Simulation summary

Compound, Method, Remark, Average Born effective charge of Al [e], Average Born effective charge of O [e], Average Born effective charge of Si [e], Average Born effective charge of Ta [e], Average Born effective charge of Zr [e]
glassy Ta₀.₇₁Zr₀.₁₈Al₀.₀₆Si₀.₀₅O₂.₃₃, r2SCAN+rVV10, a learned potential made the glass, 3.41, -2.43, 3.98, 6.01, 5.28